| Compound | Case | Functional | Remark | Minimum log10 ratio of the uptake rate on Ru(0001) to that on SiO2 at 150 °C | Minimum log10 ratio of the uptake rate on Ru(0001) to that on SiO2 at 250 °C | Minimum log10 ratio of the uptake rate on Ru(0001) to that on SiO2 at 350 °C | Upper limit of log10 of the uptake rate on Ru(0001) over that on SiO2 at 150 °C | Upper limit of log10 of the uptake rate on Ru(0001) over that on SiO2 at 250 °C | Upper limit of log10 of the uptake rate on Ru(0001) over that on SiO2 at 350 °C |
|---|---|---|---|---|---|---|---|---|---|
| bare Ru(0001) vs. a-SiO2 (4.1 OH/nm²) | initial uptake of RuO4 after the inhibitor 1,3-dimethylimidazol-2-ylidene (100 Pa; a layer with a one-molecule gap in each cell wherever it stays, which leaves SiO2 with none), precursor at 10 Pa | transition-state theory on optB88-vdW//r2SCAN+rVV10 (no better than guessing on published processes) | r2SCAN+rVV10 missed its lab check on sticking probabilities; first steps on ideal surfaces, not a film's selectivity; one patch of a glass that a learned potential made; the limits are for a further step that takes 1 s or no time; the slab has a lower form; this approach missed its lab check on selectivity; uptake on Ru(0001) may be too high; uptake on SiO2 may be too high | 10.1 | 9.0 | 8.2 | 22.2 | 21.1 | 20.3 |